Calculated properties

| Crystal | Symmetry | System | Theory | Remark | Result |
|---|---|---|---|---|---|
| AlSb (aluminum antimonide) | #216 | Pt interstitial (Pt_i) | DD-RSH-CAM | this charge state isn't settled | nearest-neighbour distance dNN of Pt (neighbour: Al), charge +1 2.54 Å |
| rhombohedral aluminum fluoride | - | substitutional Pt impurity at the Al site (Pt_Al) | DD-RSH-CAM | this charge state isn't settled | nearest-neighbour distance dNN of Pt (neighbour: Al), charge -4 2.25 Å; Pt off-site displacement, q = -4 1.30 Å |